Computed values

Q: What does GGA-PBE give for Tl3LuF6 (space group P21/c) (no spin)?
A: The cell volume per atom is 21.3 Å3/atom.

Task: estimate the r²SCAN result for ZrCoGa (space group P-62m).
Answer: cell volume per atom 15.5 Å3/atom

Q: What does r²SCAN give for Pa2TiN3 (space group Immm)?
A: The computed band gap Eg is 0.00 eV.

Task: estimate the GGA-PBE result for Tb3Pd4Ge4 (space group Immm).
Answer: G-modulus 57.3 GPa and E 147 GPa

Task: estimate the r²SCAN result for RbZnScF6 (space group Imma) (non-spin-polarized).
Answer: ΔHf -3.44 eV atom⁻¹

Task: estimate the HSE result for Bi6Cd3Te2Cl8 (space group C2/m).
Answer: computed band gap Eg 1.26 eV

Task: estimate the r2SCAN+rVV10 result for Cs2HgFe(CN)6 (space group Fm-3m) (non-spin-polarized).
Answer: ΔHf -0.04 eV atom⁻¹

Task: estimate the r²SCAN result for LaRhH6 (space group R-3m).
Answer: ΔHf -0.46 eV atom⁻¹